Computed values

## interstitial H in a stack of monoclinic HfO2(010) between Pt(111) electrodes, 3.8 Å inside the electrode from interface 1, 9.4×10¹³ per cm²
HSE06 results
remark: one site in one model; only metastable here; run without spin; not checked against measurements
formation energy at the electrode's Fermi level (against H2 molecules): 0.18 eV

## oxygen vacancy in TiN(001)/m-HfO2(010)/TiN(001) stack with 3.7 extra O atoms per nm², interface 1, m-HfO2 side, 7.0 Å from the electrode's surface plane, site bonded to 4 Hf, 9.4×10¹³ /cm²
HSE06 results
remark: one site in one model; includes a wider rearrangement of the stack; a lone defect's would differ; not checked against measurements
formation energy at the electrode's Fermi level (against O2 molecules): 6.25 eV
scavenging energy to move this site's O into the electrode (negative if favourable) (on an inner site of the electrode's N, which is pushed towards the interface or into it): 7.27 eV
scavenging energy to move this site's O into the electrode (negative if favourable) (in a vacancy of N that the electrode already has): 2.44 eV
energy to move this site's O to the nearer interface (negative if favourable): 4.09 eV

## Al on Si's site in a stack of amorphous SiO2 between Mo(110) electrodes with 1.8 more O per nm², 3.2 Å from the electrode's outer plane at interface 1, in the amorphous SiO2, at a site bonded to 4 O, 8.9×10¹³ per cm²
LAK results
remark: one site in one model; includes a wider rearrangement of the stack; not checked against measurements
formation energy at the electrode's Fermi level (against fcc Al and Si): -1.48 eV

## O_i in a stack of amorphous Al2O3 between W(110) electrodes at 6.2 excess O per square nanometre, 3.3 angstrom beneath interface no. 1 within the electrode, 8.8×10¹³ per square centimetre
LAK results
remark: one site in one model; not checked against measurements
formation energy at the electrode's Fermi level (against O2 molecules): 0.79 eV

## F-for-O substitution in the TiN(001)/a-Ta2O5/TiN(001) stack (excess O: 5.2 nm⁻²), interface #1, 2.0 Å from the electrode's outermost atomic layer, first shell of 1 Ta and 1 Ti, 8.6×10¹³/cm²
LAK results
remark: one site in one model; not checked against measurements
formation energy at the electrode's Fermi level (against F2 molecules and O2 molecules): -0.51 eV

## Ru vacancy in a stack of amorphous SiO2 between Ru(0001) electrodes with 1.1 more O per nm², 12-fold Ru-coordinated site in the electrode, 4.2 Å from interface 1, 10.5×10¹³ cm⁻²
HSE06 results
remark: one site in one model; run without spin; a hybrid's energy for a metal is a doubtful reference; not checked against measurements
formation energy at the electrode's Fermi level (against hcp Ru): 3.02 eV

## Mo on Hf's site in a stack of monoclinic HfO2(010) between Mo(110) electrodes with 5.6 more O per nm², interface 1, m-HfO2 side, 3.2 Å from the electrode's surface plane, site bonded to 7 O, 9.4×10¹³ /cm²
LAK results
remark: one site in one model; not checked against measurements
formation energy at the electrode's Fermi level (against bcc Mo and hcp Hf): 5.13 eV

## V_N in an amorphous-HfO2 stack between TaN(001) electrodes, electrode plane in contact with the oxide, interface 1, first shell of 1 Hf + 5 Ta, defect coverage 8.0×10¹³ cm⁻²
HSE06 results
remark: one site in one model; not checked against measurements
formation energy at the electrode's Fermi level (against N2 molecules): 1.97 eV